DFT results

## tetragonal Ba₂IrO₄ (I4/mmm, #139), F incorporated on the O sublattice (FO) (next to 1 Ir), substituted fraction x = 1/20
PBEsol results
ΔE_sub: -1.28 eV

## stishovite (SiO₂) (P4₂/mnm, #136), (001) facet, 9.4 Å slab
r2SCAN+D3(BJ) results
specific surface energy: 3.23 J m-2
measured: SiO2 (amorphous): mean surface energy = 0.26 J/m² (siloxane (Si-O-Si) surface)

## monoclinic ZrBrCl (P2₁/m, #11), 2D form, layer number N = 1
r2SCAN+D3(BJ)-ATM results
E_vac − E_CBM: 3.99 eV

## tetragonal Hg₂SnSiP₄ (I4̄, #82)
r2SCAN results
length of lattice vector a: 5.786 Å
unit cell dimension c: 11.11 Å

## YAu4Zn3 (R-3m)
PBEsol results
minimum optical phonon frequency ω_min at the Γ point (imaginary modes negative): 52.61 cm-1

## tetragonal CaPtZnAl₂ (I4mm, #107), neutral vacancy on the Al sublattice (VAl), supercell size: 25 atoms
HSE06 results
density of states within about 0.4 eV of the Fermi energy: 0.406 states/eV per atom

## tetragonal ScMnGe(001) slab (P4/nmm, #129), 20.2 Å slab
HSE06 results
net spin moment: 1.26 μB per atom

## Na3Ba3PBi2 (P31m), neutral Bi vacancy, 27-atom cell
HSE06 results
remark: doubtful: the moment doesn't fit the electron count, so bands are partly filled on this k-mesh
calculated max. energy gap near E_F: 0.477 eV
calculated ε(lowest unoccupied) − ε(highest occupied): 0.000 eV
net μ_spin per cell: 0.750 μ_B
largest single-site spin moment (m_max): 0.043 μ_B

## cubic La₃Sb (Pm3̄m, #221), Si incorporated on the Sb sublattice (SiSb), substituted fraction x = 1/8
r2SCAN results
ΔE_sub: 1.53 eV

## rhombohedral PtNi₆ (R3̄m, #166)
PET-OMat-S (machine-learned potential) results
polycrystalline shear modulus in the Voigt-Reuss-Hill approximation: 93.60 GPa
isotropic Young's modulus in the Voigt–Reuss–Hill (VRH) scheme: 244.3 GPa
elastic stiffness constant C11: 361.6 GPa
elastic stiffness constant C12: 152.5 GPa
elastic stiffness constant C13: 121.3 GPa
elastic stiffness constant C33: 365.3 GPa

## tetragonal W₃MoCr₂(101) slab (P4/mmm, #123), 5.8 Å slab
PBEsol results
WF: 4.29 eV

## monoclinic Ca₄AsP₇ (Cm, #8)
MACE-MPA-0 (machine-learned potential) results
formation energy from the elements: -0.73 eV per atom